With DFT-PBEsol, we obtain for In4AgCo2Ti4 (space group P2/m, no. 10) (-2.4% equibiaxial strain in (001)) (remark: doubtful: the average over energy may be far from the value at the Fermi level itself, and can even change the other way) an average DOS within approximately ±0.4 eV of the Fermi level of 0.727 states/eV per atom.
Calculations on stannite-type SnHgCu2Se4 (-2% equibiaxial strain in (001)) with DFT-PBEsol yield a ΔE vs. the undeformed cell of 3.804 meV/atom and a mean in-plane stress (negative in compression) of -1.229 GPa.
Calculations on V2CrCN2 (space group Fmmm, no. 69) (+0.5% equibiaxial strain in (001)) with DFT-PBEsol yield a magnetization M of 0.00 μ_B/atom.
With r2SCAN+rVV10, we obtain for ReVSe4 (space group Cm, no. 8) (at 4 gigapascals) an average DOS within approximately ±0.2 eV of the Fermi level of 0.337 states/eV per atom.